{"formula": "tetragonal Y₂AgAl₈ intermetallic", "sg": "P4/mmm", "case": "neutral aluminum monovacancy (V_Al) (site 1 of 3), simulation box of 33 atoms", "xc": "mBEEF", "density of states within about 0.4 eV of the Fermi level [states/eV per atom]": 0.324}
{"formula": "orthorhombic tellurium dioxide", "sg": "Ima2", "case": "nitrogen replacing oxygen (N_O) (site 2 of 3), 1 of 32 replaced", "xc": "r²SCAN", "net spin moment of the cell [μB]": 1.004, "largest spin moment on one atom [μB]": 0.195}